Within r2SCAN molecular dynamics, the recoil ejection of NH from the surface of β-Si3N4(0001) with a density of 6.0 nm⁻² F and 6.0 nm⁻² NH (kick 25° from the outward normal at a random open azimuth to the group NH as a whole, which has 2 N-Si bonds to the surface and whose N lies 1.32 Å below the highest atom, 1.50 nm² cell at 0 K, one trajectory after a recoil of 11.47 eV) is found to have a ΔE_pot(t = 63.46 fs) of 7.76 eV.
Within r2SCAN molecular dynamics, one impact of a neutral 25 eV Ar atom on silicon (100)-(2×1) with each dimer atom bonded to one chlorine, after 3.4 per nm² of the chlorine is replaced by fluorine (normal incidence, aim point 0.1 Å from the highest-lying Si, line–atom distances 0.58 Å (F, 1.5 Å above top) and 0.10 Å (Si, at top), 0 K slab, depth = distance below the highest host atom, negative when above) (remark: one trajectory, not a mean) is found to have a ΔE_pot(t = 1.2 fs) of -0.02 eV, a ΔE_pot(t = 7.1 fs) of 0.12 eV, a ΔE_pot(t = 13.1 fs) of 1.74 eV, a ΔE_pot(t = 19.7 fs) of 8.21 eV, a ΔE_pot(t = 21.3 fs) of 8.72 eV and a ΔE_pot(t = 30.3 fs) of 2.61 eV.
The recoil ejection of Br from the surface of initially bare Ge(100), with buckled dimers (p(2×2)), then modified (added HBr: 4.7 per nm²) (kick along the outward normal to the Br atom, which has 1 Br-Ge bond to the surface and is outermost, 1.28 nm² cell at 0 K, one trajectory after a recoil of 3.991 eV) was studied in r2SCAN molecular dynamics, where its ΔE_pot(t = 18.39 fs) equals 0.76 eV, its ΔE_pot(t = 38.19 fs) equals 1.61 eV, its ΔE_pot(t = 60.19 fs) equals 2.25 eV, its ΔE_pot(t = 90.99 fs) equals 2.81 eV and its ΔE_pot(t = 132.79 fs) equals 3.18 eV.
Within r2SCAN molecular dynamics, the recoil ejection of O from the surface of (100) surface of TiN, initially bare, where 11.2 N per nm² are each replaced by 2 O (single trajectory, O bonded to 2 Ti atoms of the slab and 0.08 Å lower than the highest atom, given 11.31 eV of kinetic energy along the outward normal, 0.71 nm² supercell, T = 0 K) is found to have a ΔE_pot(t = 56.5 fs) of 9.34 eV and a ΔE_pot(t = 72.25 fs) of 9.59 eV.
Within r2SCAN molecular dynamics, one impact of a neutral 25 eV Xe atom on ML WSe2 (along the surface normal, aim point offset 0.1 Å from the uppermost W atom, line of flight 1.84 Å from a top-layer Se and 1.87 Å from a second top-layer Se, substrate at 0 K, depths positive below the host's highest atom, negative above) (remark: one trajectory, not a mean) is found to have a ΔE_pot(t = 1.3 fs) of -0.03 eV, a ΔE_pot(t = 11.6 fs) of 0.06 eV, a ΔE_pot(t = 22.3 fs) of 0.81 eV, a ΔE_pot(t = 33.5 fs) of 3.92 eV, a ΔE_pot(t = 46.2 fs) of 11.49 eV and a ΔE_pot(t = 52.7 fs) of 14.75 eV.
The recoil ejection of AlCl from the surface of clean Al(111) surface after addition of 3.6 Cl/nm² (kick along the outward normal to the group fragment of 1 Al and 1 Cl as a whole with ligands that it shared with its neighbours, which has 8 Al-Al and 1 Cl-Al bonds to the surface and whose Al lies 3.55 Å below the highest atom, 0.83 nm² cell at 0 K, one trajectory after a recoil of 4.001 eV) was studied in r2SCAN molecular dynamics, where its ΔE_pot(t = 159.52 fs) equals 2.79 eV, its ΔE_pot(t = 198.48 fs) equals 2.80 eV, its ΔE_pot(t = 245.23 fs) equals 3.09 eV and its ΔE_pot(t = 288.08 fs) equals 2.85 eV.
Within r2SCAN molecular dynamics, one impact of a neutral 25 eV F atom on fluorinated monoclinic HfO2(-111) surface with 18.3 F atoms per nm² (normal incidence, aim point 0.1 Å from the highest-lying Hf, line–atom distances 0.54 Å (F, 1.8 Å above top) and 0.10 Å (Hf, at top), 0 K slab, depth = distance below the highest host atom, negative when above) (remark: one trajectory, not a mean) is found to have a ΔE_pot(t = 25.7 fs) of 2.99 eV, a ΔE_pot(t = 33.2 fs) of 9.98 eV, a ΔE_pot(t = 56.8 fs) of 11.02 eV, a ΔE_pot(t = 114.6 fs) of 11.24 eV, a ΔE_pot(t = 142.3 fs) of 9.89 eV and a ΔE_pot(t = 225.9 fs) of 9.63 eV.
Within r2SCAN molecular dynamics, one impact of a neutral 25 eV Cl atom on clean (0001) surface of ruthenium (projectile launched perpendicular to the surface, aimed to miss top-layer ruthenium by 0.77 Å and ruthenium 2.0 Å deep by 1.30 Å, 0 K substrate, depths taken from the highest host atom, negative above it) (remark: one trajectory, not a mean) is found to have a ΔE_pot(t = 32.3 fs) of 5.45 eV, a ΔE_pot(t = 40.8 fs) of 5.00 eV, a ΔE_pot(t = 48.3 fs) of 3.61 eV, a ΔE_pot(t = 55.7 fs) of 3.57 eV, a ΔE_pot(t = 63.2 fs) of 5.36 eV and a ΔE_pot(t = 70.9 fs) of 7.25 eV.